Simulation summary

crystal & space group & method & remark & energy of mixing from Ga2Al3P2Sb3 and Ga2In3P2Sb3 in the R3m structure [meV/atom] \\
\hline
Ga4Al3In3P4Sb6 & Cm & optPBE-vdW & doubtful: it includes the strain energy of another functional's geometry & -0.528 \\